Calculated properties

HSE06 gives V_O with 2 N substituting for 2 adjacent O, near the amorphous Al$_{2}$O$_{3}$/amorphous InGaZnO$_{4}$ interface (d$_{int}$ = 2.0 Å (in a-Al$_{2}$O$_{3}$, from interface #1)) (remark: one site in one model) a total spin magnetization in charge state +2 of 0.00 μB.

LAK on r2SCAN geometries gives an O atom (neighbours Zn at 1.93 Å (which has 3 O), In at 2.03 Å (5 O), In at 2.06 Å (5 O); 2.8 Å from the defect) at interstitial H (charge -1; as H on metal; nearest metals Zn at 1.6 Å, Zn at 1.7 Å, Ga at 3.1 Å, In at 3.3 Å and In at 3.3 Å) in amorphous indium gallium zinc oxide with an atomic ratio of In:Ga:Zn = 3:1:2 (remark: such values missed their lab check; a learned potential made the glass; usually not the lowest form at this charge) a ¹⁷O quadrupolar coupling constant C_Q of 4.33 MHz and an EFG asymmetry parameter η of 0.62.

HSE06 predicts that F on O's site next to interstitial F in alpha-quartz SiO2 (P3221) (charge -1, spin 1/2, about C1 symmetry, nucleus: O with 2 Si at 1.59 to 1.69 Å, 3.95 Å from the atom with the most spin) (remark: this charge is never the stable one) has a ¹⁷O isotropic hyperfine coupling constant of -5.08 MHz, an anisotropic part b of the ¹⁷O hyperfine interaction (A∥ = a$_{iso}$ + 2b) of -1.12 MHz, a nuclear quadrupole coupling constant of ¹⁷O of -5.54 MHz, an EFG asymmetry parameter η of 0.14, a net unpaired spin inside the atomic Voronoi polyhedron of 0.008 electrons and a net s-electron spin within the atom's projector augmented-wave sphere of 0.001 electrons.

r2SCAN predicts that F on O's site next to S on O's site in beta-Ga2O3 (C2/m) (charge +1, on the O site with 3 Ga at 1.84 to 1.94 Å) (remark: such values missed their lab check, which had only other elements) has an initial-state Ga 2p core-level binding energy shift relative to the pristine crystal for an atom 2.1 Å from the defect center of 0.93 eV, an initial-state Ga 2p core-level binding energy shift relative to the pristine crystal for an atom 2.5 Å from the defect center of 0.83 eV, an initial-state Ga 2p core-level binding energy shift relative to the pristine crystal for an atom 2.6 Å from the defect center of 0.64 eV, an initial-state Ga 2p core-level binding energy shift relative to the pristine crystal for an atom 2.8 Å from the defect center of 0.49 eV, an initial-state Ga 2p core-level binding energy shift relative to the pristine crystal for an atom 3.3 Å from the defect center of 0.63 eV and an initial-state Ga 2p core-level binding energy shift relative to the pristine crystal for an atom 3.6 Å from the defect center of 0.47 eV.